Computed values

Q: What does r2SCAN give for Zn substituting for In (next to 3 S and 3 Se) in In4Se3S2 [C2/m] (1 in 12)?
A: The a-axis length is 13.35 Å, the lattice constant b is 3.938 Å, the unit-cell parameter c is 9.785 Å, the average bond length at the dopant site (6 nearest neighbors) is 2.758 Å and the relative change in volume per atom is -1.589 %.

Q: What does r2SCAN give for Ta_Ni in B2 NiMn (substitution level 1/16)?
A: The a-axis length is 2.934 Å, the average bond length at the dopant site (8 nearest neighbors) is 2.591 Å and the relative change in volume per atom is 1.556 %.

Q: What does PBEsol give for Sr_La in La2PdO2 [#139] (substitution level 1/10)?
A: The a-axis length is 4.008 Å, the unit-cell parameter c is 13.14 Å, the average bond length at the dopant site (4 nearest neighbors) is 2.417 Å and the relative change in volume per atom is 6.220 %.

Task: estimate the HSE06 result for Rb_Cs in CsLi2H3O3 [#11] (substitution level 1/4).
Answer: a-axis length 6.355 Å, lattice constant b 5.269 Å, unit-cell parameter c 6.380 Å, average bond length at the dopant site (28 nearest neighbors) 3.261 Å and relative change in volume per atom -2.934 %

Q: What does r2SCAN+D3(BJ) give for S_Se (site 2 of 4) in Mo3VSe8 [#25] (12.5% S doping)?
A: The a-axis length is 3.289 Å, the lattice constant b is 12.74 Å, the unit-cell parameter c is 5.702 Å, the average bond length at the dopant site (3 nearest neighbors) is 2.381 Å and the relative change in volume per atom is -1.715 %.

Q: What does r2SCAN give for SrCa3Rh [#2]?
A: The a-axis length is 6.877 Å, the lattice constant b is 7.784 Å and the unit-cell parameter c is 7.924 Å.

Task: estimate the r2SCAN result for Cd_W in huanzalaite (MgWO4) (substitution level 1/4).
Answer: a-axis length 4.667 Å, lattice constant b 5.736 Å, unit-cell parameter c 5.097 Å, average bond length at the dopant site (6 nearest neighbors) 2.153 Å and relative change in volume per atom 4.061 %

Q: What does HSE06 give for Sb_P in GaPO2S2 [#1] (substitution level 1/6)?
A: The a-axis length is 5.214 Å, the lattice constant b is 5.462 Å, the unit-cell parameter c is 5.507 Å, the average bond length at the dopant site (2 nearest neighbors) is 1.877 Å and the relative change in volume per atom is 3.182 %.

Q: What does r2SCAN give for NaZr3O6 [#8]?
A: The a-axis length is 14.41 Å, the lattice constant b is 3.207 Å, the unit-cell parameter c is 5.587 Å, the calculated density is 5.055 g/cc, the average nearest-neighbor distance is 2.100 Å and the cell angle beta (conventional cell) is 92.32 °.

Task: estimate the r2SCAN result for SrSnO3 [#74].
Answer: a-axis length 5.717 Å, lattice constant b 8.050 Å and unit-cell parameter c 5.763 Å

Q: What does r2SCAN+D3(BJ) give for As_Sb (3-fold site) in InSb2Se3 [#164] (substitution level 1/12)?
A: The a-axis length is 4.029 Å, the unit-cell parameter c is 23.21 Å, the average bond length at the dopant site (3 nearest neighbors) is 2.669 Å and the relative change in volume per atom is -1.016 %.

Task: estimate the r2SCAN result for Ta3WMo2N4 [#99].
Answer: a-axis length 3.031 Å and unit-cell parameter c 12.68 Å

Q: What does HSE06 give for W_Ga in chalcopyrite AgGaS2 [#122] (substitution level 1/10)?
A: The a-axis length is 5.763 Å, the unit-cell parameter c is 10.54 Å, the average bond length at the dopant site (4 nearest neighbors) is 2.307 Å and the relative change in volume per atom is 0.465 %.

Task: estimate the r2SCAN result for Nb_Ti (site 2 of 2) in Ti4SnPN2 [#187] (substitution level 1/16).
Answer: a-axis length 3.148 Å, unit-cell parameter c 12.43 Å, average bond length at the dopant site (3 nearest neighbors) 2.190 Å and relative change in volume per atom 0.603 %

Q: What does r2SCAN give for Mg substituting for Ti in ilmenite-type ZnTiO3 [R-3] (1 in 8)?
A: The a-axis length is 5.077 Å, the unit-cell parameter c is 13.84 Å, the average bond length at the dopant site (6 nearest neighbors) is 2.084 Å and the relative change in volume per atom is -0.053 %.

Task: estimate the r2SCAN result for Ca_In in rock-salt InTe (substitution level 1/16).
Answer: a-axis length 6.249 Å, average bond length at the dopant site (6 nearest neighbors) 3.134 Å and relative change in volume per atom 0.885 %

Task: estimate the r2SCAN result for Ca4Pt3 [R-3m].
Answer: a-axis length 4.900 Å, unit-cell parameter c 24.01 Å, calculated density 7.441 g/cc, average nearest-neighbor distance 2.993 Å and minimum nearest-neighbour distance 2.993 Å

Task: estimate the r2SCAN result for Fe substituting for Ge in NiIn2GeO6 [R3] (1 in 4).
Answer: a-axis length 5.246 Å, unit-cell parameter c 13.77 Å, average bond length at the dopant site (6 nearest neighbors) 1.992 Å and relative change in volume per atom 0.012 %

Q: What does r2SCAN give for Sb_Se (site 2 of 2) in ordered Cd0.5Zn0.5Se0.5Te0.5 [#24] (substitution level 1/8)?
A: The a-axis length is 6.073 Å, the lattice constant b is 6.061 Å, the unit-cell parameter c is 25.11 Å, the average bond length at the dopant site (4 nearest neighbors) is 2.687 Å and the relative change in volume per atom is 1.050 %.

Task: estimate the rVV10 result for Bi_Pt (next to 1 S, 1 Se and 4 Te) in ordered PtS0.25SeTe0.75 [#1] (substitution level 1/8).
Answer: a-axis length 3.908 Å, lattice constant b 6.809 Å, unit-cell parameter c 11.70 Å, average bond length at the dopant site (6 nearest neighbors) 2.946 Å and relative change in volume per atom 4.749 %

Task: estimate the r2SCAN result for In4Al2P5As [#8].
Answer: a-axis length 17.87 Å, lattice constant b 4.095 Å and unit-cell parameter c 8.188 Å

Task: estimate the r2SCAN+D3(BJ) result for W substituting for Mo (next to 6 Se) in Mo3VSe6Te2 [Cm] (1 in 6).
Answer: a-axis length 6.724 Å, lattice constant b 26.50 Å, unit-cell parameter c 3.360 Å, average bond length at the dopant site (6 nearest neighbors) 2.525 Å and relative change in volume per atom 0.198 %

Q: What does r2SCAN give for Ge substituting for Fe in L10 NiFe [P4/mmm] (1 in 16)?
A: The a-axis length is 2.522 Å, the unit-cell parameter c is 3.527 Å, the average bond length at the dopant site (12 nearest neighbors) is 2.523 Å and the relative change in volume per atom is 0.462 %.

Task: estimate the r2SCAN result for Ta2Ge [Pnma].
Answer: a-axis length 6.803 Å, lattice constant b 3.523 Å and unit-cell parameter c 8.444 Å